α-cristobalite SiO2(101) with 4.9 single silanols per nm², etch step (*O)2Si(OH)2 + HCOOH(g) → (*O)Si(OCHO)(OH)2 + *OH (HCOOH breaking the Si-O back bond; once the site has reacted with 1 H2O), 1.63 nm² cell by HSE06-D3(BJ)//r2SCAN+rVV10 with a ωB97M-V cluster correction (remark: r2SCAN+rVV10 missed its lab check on barriers) => reaction barrier measured from the adsorbed initial state 1.41 eV, energy of the transition state with respect to the infinitely separated reactants 0.57 eV, reverse barrier 0.55 eV
otherwise H-covered Si(001)-2×1, strained by +3.0% in its plane, reaction Cl* + H* → HCl(g) (recombinative desorption; both atoms leave one Si atom) with both atoms from the first of two neighbouring top atoms that aren't dimerised (SiH-Cl and SiH-H), 2.51 nm² cell by HSE06-D3(BJ)//r2SCAN+rVV10 (remark: r2SCAN+rVV10 missed its lab check on barriers) => forward activation energy 2.74 eV, energy barrier of the reverse surface reaction, from adsorbed products 0.53 eV